According to PET-OMat-S (machine-learned potential), ordered In0.2Ga0.8As0.2P0.8 in #160 has a cell volume per atom of 22.5 Å³/atom.
According to DFT-HSE06, the W-Ru-Zn compound WRu2Zn in #123 has a cell volume per atom of 14.1 Å³/atom.